third transition state in the aqueous cleavage of the Hf-O bond of Hf(OH)3-OTi(OH)3 (a cluster model of doped or mixed HfO2) by F⁻, 3 further explicit waters, etchant at 1 mol/L, a path on which the metal first binds the new group; at this point: Hf-O breaks by B3LYP-D4/C-PCM => Hf–O distance to the leaving group 3.356 Å, imaginary frequency magnitude 42 cm^-1
Li/1H-WS2 monolayer with one upper-face S monovacancy (one Li atom, no substrate) by RPBE on r²SCAN+rVV10 geometries (remark: the same calculation in r2SCAN+rVV10 missed its lab check; the path crosses beside the opening) => transition-state energy for penetration relative to the free atom 3.40 eV, energy of the penetration transition state referenced to the adatom on the pristine sheet 4.35 eV
amorphous Al2O3 with 7.2 OH per 100 Å² of surface, butyltrihydroxysilane adsorbed, 1.11 nm² cell by transition-state theory on r²SCAN+rVV10 (remark: not checked against measurements; one patch of a glass that a learned potential made; the slab has a lower form) => Arrhenius Ea for molecular desorption at 250 °C 1.95 eV, log10(ν_des / s⁻¹) for desorption of the intact molecule at 250 °C 21.2, log10 of the first-order rate constant for molecular desorption in s⁻¹ at 150 °C -2.1, log10 of the first-order rate constant for molecular desorption in s⁻¹ at 250 °C 2.3, log10 of the first-order rate constant for molecular desorption in s⁻¹ at 350 °C 5.3, log10 of the first-order rate constant for molecular desorption in s⁻¹ at 450 °C 7.5
gas-phase DEA pathway from RuF(OH) to the fragment anion OH⁻ and its neutral counterpart RuF by CCSD(T)//ωB97X-D3(BJ) (remark: not checked against measurements) => thermochemical reaction threshold ΔE(0 K) 2.48 eV
slab model of the orthorhombic Pca21 ZrO2 (001) surface (free-standing, 8 cation layers), polar axis c, with 2 H2O taken up on each face per 27 Å² cell, faces named by its polarization as cut by r²SCAN on r²SCAN+rVV10 geometries (remark: the same calculation in r2SCAN+rVV10 missed its lab check; the film left that phase as it relaxed, and what it became depends on the search; rough, as the bare film leaves this phase) => E_ads per H2O on the clean slab (negative if exothermic) -1.392 eV
SiO2 on Si(001), Si dangling bond (backed by three Si, a model of the Pb1 centre) near the interface, 0.6 Å into the Si from interface 2, total charge 0, reaction: Si-H + HCl → Si-Cl + H2 by r²SCAN+rVV10 (remark: one path at one site in one model; not checked against measurements) => E(initial) w.r.t. isolated passivated site (q = 0) + gas-phase HCl 0.40 eV, energy of the transition state with respect to a lone neutral passivated site and a free HCl molecule 1.42 eV, final-state energy relative to the isolated neutral passivated site and gas-phase HCl -0.24 eV, reaction energy for infinitely separated reactants and products -0.51 eV
Al2La (Fd-3m), La–vacancy pair on the Al sublattice by r²SCAN (remark: not checked against measurements) => binding energy of the complex for Al vacancy and La on Al's site (> 0 is attractive) 0.81 eV
gas-phase reaction TiEt4 + H2S → TiEt3(SH) + C2H6 by transition-state theory on ωB97M-V//PBE0-D3(BJ) (remark: not checked against measurements; the barrier from the reactants' complex may be much higher) => common logarithm of the pseudo-unimolecular rate constant in s⁻¹ at 200 °C with the co-reactant at 100 Pa -3.1, common logarithm of the pseudo-unimolecular rate constant in s⁻¹ at 300 °C with the co-reactant at 100 Pa -2.3, common logarithm of the pseudo-unimolecular rate constant in s⁻¹ at 400 °C with the co-reactant at 100 Pa -1.8
bare Ru(0001), diethyl disulfide adsorbed, 1.01 nm² cell by r²SCAN+rVV10 => change in the cell's dipole moment on adsorption (positive if its positive end points outward) 0.16 e Å, adsorption-induced change in work function, ΔW -0.30 eV, ZPE correction to the adsorption energy -0.08 eV, entropy change upon adsorption within the harmonic approximation, T = 250 °C, p = 1 bar -165 J/(mol K)
vacancy of oxygen at the 180-degree domain wall on (010) in polar orthorhombic (Pca21) HfO2, with the tetragonal pattern kept and the polar layers in register, charge +1, defect at (0.25, 0.75, 0.25) of the non-polar parent's cell, 3-fold O site, one defect per 53 Å² of wall by PBEsol on r²SCAN+rVV10 geometries (remark: not checked against measurements; uncorrected for its images' field, which can attract the wall) => absolute difference in defect energy between the two domains 0.006 eV
SiC (P63mc), recoiling Si atom, 4H polytype, on one of the polytype's inequivalent sites, bonded to 4 C, 192-atom cell at 0 K, kicked along [1 -0.01 -0.99 -0.23], 4° from pointing at a bonded neighbour, on a line that passes 0.1 Å from the C atom 1.9 Å ahead, one trajectory after a recoil of 20.6 eV by PBEsol on r²SCAN geometries (remark: not checked against measurements) => maximum potential energy along the trajectory relative to the perfect crystal 15.87 eV
hawleyite (cadmium monosulfide), Ta substitutional on Cd, in the growth that favours it most, with chemical potentials relative to the elements of -0.63 eV for Ta and 0 eV for Cd by r²SCAN with HSE06 band edges (remark: an unsure finite-size correction; not checked against measurements) => formation energy at the VBM for charge state +3 -2.23 eV, formation energy ΔEf with the Fermi level at the center of the bandgap 0.93 eV
Ni–As pair (neutral atoms, isolated), lowest electronic state found, relative to the separate atoms by scalar-relativistic r²SCAN (remark: not checked against measurements) => V(r = 0.6 Å) 807.0 eV, V(r = 0.7 Å) 467.7 eV, V(r = 0.8 Å) 277.0 eV, V(r = 0.9 Å) 164.2 eV, V(r = 1 Å) 96.10 eV, V(r = 1.1 Å) 56.84 eV
Si(100) 2×1 with both atoms of every dimer bearing one H, etch step (*Si)2(*SiH)SiF + HF(g) + HF(g) → (*Si)2SiF2 + *SiH2 + HF(g) (HF breaking the Si-Si dimer bond, with a second HF as the proton's relay), 1.18 nm² cell by RPBE//r²SCAN+rVV10 (remark: not checked against measurements; other bonds change too) => energy of the adsorbed product state with respect to the separated reactants 0.79 eV
gas-phase EI fragmentation pathway WCl4(NH2) + e⁻ → WCl3(NH2) + Cl⁺ + 2e⁻ by r²SCAN-D4//ωB97X-D3(BJ) (remark: not checked against measurements) => thermochemical reaction threshold ΔE(0 K) 16.58 eV
transition state in the aqueous cleavage of the Si-H bond of Si(GeH3)(SiH3)(OH)-H (a cluster model of SiGe) by water, 3 further explicit waters, in pure water, direct path with no adduct; at this point: Si-O forms, Si-H breaks and 3 H transfers by B3LYP-D4/C-PCM => Si–H distance to the leaving group 1.714 Å, imaginary frequency magnitude 638 cm^-1, internuclear distance of the nascent Si–O bond 1.708 Å, angle θ between the incipient bond and the bond to the leaving group (LG) 85 deg
BH3 on Mo(321) by RPBE//rev-vdW-DF2 (remark: the same calculation in rev-vdW-DF2 missed its lab check) => ΔE_ads (negative for stable adsorption) -2.29 eV
Mg-substituted ZnO in the layered hexagonal phase, kept flat, with Mg at 16.7% cation-site occupancy, clamped to the wurtzite phase's (0001) plane at -2% biaxial strain, one quasi-random Zn40Mg8O48 cell by HSE06 on r²SCAN+rVV10 geometries (remark: this method missed its lab check) => theoretical E_gap (counting any defect levels) 3.05 eV
bare (100) face of TiN, inhibitor layer of 1-hexyne (bound by BuCCH → C6H9* + ½ H2), 1.78 nm² cell by rev-vdW-DF2//r²SCAN+rVV10 (remark: r2SCAN+rVV10 missed its lab check on layers' densities and losses; its electronic state is in doubt; the full layer is unfavourable at 200 °C and 100 Pa) => saturation coverage, until sites run out or further molecules gain over 0.5 eV less than the first 5.6 molecules per nm²
stack of Al-doped HfO2/SiO2 on Si(001), interface 1, the upper (001) face of Si against SiO2 by r²SCAN (remark: one small model of the interface; the same calculation in HSE06 missed its lab check) => VBO, Si relative to a-SiO2, Ev(Si) − Ev(a-SiO2) 3.07 eV, conduction band offset (CBO) of amorphous SiO2 relative to Si, positive if the amorphous SiO2 CBM is higher 2.53 eV
gas-phase reaction Al(CH3CH(CH3)O)(CH3)2 + Si(OCH3)(OSiH3)3 → Al(OSi(OSiH3)3)(CH3CH(CH3)O)(CH3) + C2H6, second reactant: a molecular model of a methoxy group; surface modeled: silica by ωB97X-D3(BJ) => length of the new C-C bond in the second product 1.53 Å, MBO(C–C) for the new bond in product 2 1.09, Hirshfeld charge q(C) at the reaction site of product 2 -0.12 e
HNEt2 adsorbed on amorphous SiO2 with 4.1 OH per nm², coverage 0.69 per nm², intact by r²SCAN+rVV10 (remark: one small patch, and a learned potential made the glass; the surface is metastable, as it has a lower form; at best metastable, as a reacted form is lower in r2SCAN+rVV10) => adsorbate charge state from Bader charge analysis (net charge, electron gain negative) 0.13 e, ΔE_vac on adsorption -0.26 eV
reaction AlH3(N(CH3)3)(g) + 1/2 [RhCl(CO)2]2(g) → Rh(s) + AlCl(g) + N(CH3)3(g) + 2 CO(g) + 3/2 H2(g) by rev-vdW-DF2 (remark: this method missed its lab check, putting depositions too far uphill) => ZPE-uncorrected reaction energy (electronic energies only) 2.00 eV, thermodynamic driving force as ΔG of reaction at 200 °C, each gas at 1 bar -0.81 eV, thermodynamic driving force as ΔG of reaction at 300 °C, each gas at 1 bar -1.34 eV, thermodynamic driving force as ΔG of reaction at 400 °C, each gas at 1 bar -1.88 eV
interstitial O in amorphous In-Ga oxide (In:Ga = 1:1), at a site where it rests at charge 0 as a peroxide ion, with O bonded to Ga at 1.89 Å, In at 2.21 Å, and O bonded to In at 2.15 Å, Ga at 2.27 Å, In at 2.37 Å by HSE06 (relaxed in HSE06) (remark: a learned potential made the glass; not checked against measurements, and a related check on crystals missed; one site in one model) => effective correlation energy U_eff -0.29 eV